First-principles data

Q: What does HSE give for Ru1 V11(0 0 1) [Immm] (d_slab = 12.5 Å)?
A: The calculated Eg is 0.00 eV.

Q: What does r²SCAN give for a calcium-on-yttrium substitution in orthorhombic perovskite lanthanum yttrium oxide (substituted fraction x = 1/8)?
A: The calculated largest Eg near the Fermi energy is 4.952 eV and the calculated HOMO-LUMO gap is 0.000 eV.

Q: What does MS-B86bl give for Sn2 Te3 [R3̄m]?
A: The density of states within about 0.4 eV of the Fermi energy is 0.467 states/eV per atom.

Task: estimate the PBEsol+DMFT result for Al5 Ni1 Pt2 Ru2 [P4/mmm].
Answer: largest persistent d-electron local moment in the paramagnet 0.074 μ_B, maximum short-time (τ = 0) d-shell moment 1.358 μ_B and quasiparticle mass enhancement 1/Z 1.097